Calculated properties

Q: What does PBEsol on HSE06 geometries give for the point defect $\mathrm{Pd_{Zr}}$ in monoclinic ZrO$_{2}$ (charge -1, spin 1/2, about C1 symmetry, nucleus: O with 3 Zr at 2.09 to 2.20 Å and 1 Pd at 2.25 Å, 2.25 Å from the atom with the most spin)?
A: The ¹⁷O Fermi contact term is -67.8 MHz, the anisotropic part b of the ¹⁷O hyperfine interaction (A∥ = a$_{iso}$ + 2b) is -16.4 MHz, the ¹⁷O nuclear quadrupole coupling e²Qq/h is -2.54 MHz and the site spin magnetisation (Voronoi-cell integration) is 0.113 electrons.

Q: What does r²SCAN on HSE06 geometries give for the ($\mathrm{Si_{Hf}}$–$\mathrm{Nb_{Hf}}$) defect complex in monoclinic HfO$_{2}$ [P2$_{1}$/c] (charge 0, spin 1/2, about C1 symmetry, nucleus: O with 3 Hf at 2.11 to 2.24 Å and 1 Nb at 2.21 Å, 2.21 Å from the atom with the most spin) (remark: in a test radical the isotropic part was over 25% off the all-electron value)?
A: The ¹⁷O Fermi contact term is -2.89 MHz and the anisotropic part b of the ¹⁷O hyperfine interaction (A∥ = a$_{iso}$ + 2b) is -3.89 MHz.

Q: What does DD-PBE0 on HSE06 geometries give for the ($\mathrm{Sc_{Mg}}$–$\mathrm{F_{O}}$) defect complex in MgO (charge 0, spin 1, about Cs symmetry, nucleus: O with 6 Mg at 2.06 to 2.14 Å, 3.62 Å from the atom with the most spin) (remark: the ground state is unsure)?
A: The ¹⁷O Fermi contact term is -51.2 MHz, the anisotropic part b of the ¹⁷O hyperfine interaction (A∥ = a$_{iso}$ + 2b) is -3.23 MHz, the ¹⁷O nuclear quadrupole coupling e²Qq/h is 0.46 MHz and the site spin magnetisation (Voronoi-cell integration) is 0.058 electrons.

Q: What does DD-PBE0 on HSE06 geometries give for Ag on Ti's site in tetragonal SrTiO3 [I4/mcm] (charge 0, spin 1/2, about C1 symmetry, nucleus: O with 1 Ti at 1.85 Å, 1 Ag at 2.11 Å and 2 Sr at 2.58 to 2.64 Å, 2.11 Å from the atom with the most spin) (remark: this charge is never the stable one; some of the distortion may be the host's own)?
A: The ¹⁷O Fermi contact term is -78.7 MHz, the anisotropic part b of the ¹⁷O hyperfine interaction (A∥ = a$_{iso}$ + 2b) is -30.2 MHz, the ¹⁷O nuclear quadrupole coupling e²Qq/h is -4.38 MHz and the site spin magnetisation (Voronoi-cell integration) is 0.185 electrons.

Task: estimate the hybrid DFT (HSE06) result for the ($\mathrm{Y_{Al}}$–$\mathrm{La_{Al}}$) defect complex in corundum (Al$_{2}$O$_{3}$) (charge +2, spin 1, about C1 symmetry, nucleus: O with 3 Al at 1.87 to 2.01 Å and 1 O at 2.11 Å, with the most spin).
Answer: ¹⁷O Fermi contact term -28.9 MHz, anisotropic part b of the ¹⁷O hyperfine interaction (A∥ = a$_{iso}$ + 2b) -47.8 MHz, ¹⁷O nuclear quadrupole coupling e²Qq/h -9.66 MHz, electric field gradient asymmetry parameter 0.35, site spin magnetisation (Voronoi-cell integration) 0.584 electrons and s-projected spin magnetization within the atom's PAW sphere 0.011 electrons

Q: What does DD-PBE0 on HSE06 geometries give for the point defect $\mathrm{Ni_{Hf}}$ in zircon-type HfSiO$_{4}$ (charge -1, spin 3/2, about Cs symmetry, nucleus: O with 1 Si at 1.62 Å, 1 Ni at 1.99 Å and 1 Hf at 2.20 Å, 1.99 Å from the atom with the most spin)?
A: The ¹⁷O Fermi contact term is -26.1 MHz, the anisotropic part b of the ¹⁷O hyperfine interaction (A∥ = a$_{iso}$ + 2b) is -5.07 MHz, the ¹⁷O nuclear quadrupole coupling e²Qq/h is 3.90 MHz and the site spin magnetisation (Voronoi-cell integration) is 0.075 electrons.

Task: estimate the PBEsol on HSE06 geometries result for Fe on Ga's site next to interstitial H in beta-Ga2O3 [C2/m] (charge 0, spin 2, on the Ga site with 6 O at a mean 2.00 Å, about C1 symmetry, nucleus: O with 2 Ga at 1.80 to 1.89 Å and 1 Fe at 2.06 Å, 2.06 Å from the atom with the most spin).
Answer: ¹⁷O Fermi contact term -12.0 MHz, anisotropic part b of the ¹⁷O hyperfine interaction (A∥ = a$_{iso}$ + 2b) -2.00 MHz, ¹⁷O nuclear quadrupole coupling e²Qq/h -4.06 MHz and site spin magnetisation (Voronoi-cell integration) 0.076 electrons

Q: What does DD-PBE0 on HSE06 geometries give for the ($\mathrm{N_{O}}$–$\mathrm{Mg_{Hf}}$) defect complex in ordered Hf$_{0.5}$Zr$_{0.5}$O$_{2}$ [Pc] (polar orthorhombic phase, Hf and Zr in alternate (001) planes, charge +2, spin 1/2, on the O site with 2 Hf and 1 Zr at a mean 2.11 Å, about C1 symmetry, nucleus: O with 1 N at 1.36 Å, 2 Zr at 2.25 to 2.40 Å and 1 Mg at 2.33 Å, 1.36 Å from the atom with the most spin)?
A: The ¹⁷O Fermi contact term is -16.4 MHz, the anisotropic part b of the ¹⁷O hyperfine interaction (A∥ = a$_{iso}$ + 2b) is -24.3 MHz, the ¹⁷O nuclear quadrupole coupling e²Qq/h is -12.6 MHz and the site spin magnetisation (Voronoi-cell integration) is 0.130 electrons.

Task: estimate the PBEsol on HSE06 geometries result for the ($\mathrm{S_{O}}$–$\mathrm{Mg_{Si}}$) defect complex in alpha-quartz SiO$_{2}$ (charge -1, spin 1/2, about C1 symmetry, nucleus: O with 2 Si at 1.61 Å, 3.08 Å from the atom with the most spin).
Answer: ¹⁷O Fermi contact term -1.92 MHz, anisotropic part b of the ¹⁷O hyperfine interaction (A∥ = a$_{iso}$ + 2b) -2.02 MHz, ¹⁷O nuclear quadrupole coupling e²Qq/h -4.81 MHz and site spin magnetisation (Voronoi-cell integration) 0.013 electrons

Task: estimate the DD-PBE0 on HSE06 geometries result for the ($\mathrm{Si_{Ge}}$–$\mathrm{Ga_{Ge}}$) defect complex in rutile GeO$_{2}$ (charge +1, spin 1, about Cs symmetry, nucleus: O with 3 Ge at 1.89 to 1.90 Å, 2.64 Å from the atom with the most spin, mean of 2 alike).
Answer: ¹⁷O Fermi contact term -2.01 MHz, anisotropic part b of the ¹⁷O hyperfine interaction (A∥ = a$_{iso}$ + 2b) -2.75 MHz, ¹⁷O nuclear quadrupole coupling e²Qq/h 7.75 MHz and site spin magnetisation (Voronoi-cell integration) 0.028 electrons

Q: What does PBEsol on HSE06 geometries give for Cr on La's site in hexagonal La2O3 [P-3m1] (charge -1, spin 2, about C1 symmetry, nucleus: O with 1 Cr at 2.05 Å and 3 La at 2.36 to 2.38 Å, 2.05 Å from the atom with the most spin)?
A: The ¹⁷O Fermi contact term is 1.21 MHz, the anisotropic part b of the ¹⁷O hyperfine interaction (A∥ = a$_{iso}$ + 2b) is 1.12 MHz, the ¹⁷O nuclear quadrupole coupling e²Qq/h is -2.12 MHz and the site spin magnetisation (Voronoi-cell integration) is 0.041 electrons.

Task: estimate the PBEsol on HSE06 geometries result for the point defect $\mathrm{N_{O}}$ in ZrSiO$_{4}$ [I4$_{1}$/amd] (charge +3, spin 1, about C1 symmetry, nucleus: O with 1 Si at 1.63 Å and 2 Zr at 2.12 to 2.35 Å, 2.7 Å from the atom with the most spin) (remark: this charge is never the stable one; a lower, rearranged state exists).
Answer: ¹⁷O Fermi contact term -4.12 MHz, anisotropic part b of the ¹⁷O hyperfine interaction (A∥ = a$_{iso}$ + 2b) -2.60 MHz, ¹⁷O nuclear quadrupole coupling e²Qq/h -2.64 MHz and site spin magnetisation (Voronoi-cell integration) 0.031 electrons